Simulation summary

Task: estimate the r2SCAN on r2SCAN+rVV10 geometries result for the adsorbed product of the step O-HfCl3* + glycol → O-HfCl2(OCH2CH2OH)* + HCl (earlier: HfCl4 binds at O-H and loses Cl as HCl) on α-cristobalite SiO2(101) with 4.9 single silanols per nm² (coverage 0.61 per nm²) (remark: the product may have lower forms).
Answer: adsorbate-induced vacuum level shift relative to the adsorbate-free surface -0.45 eV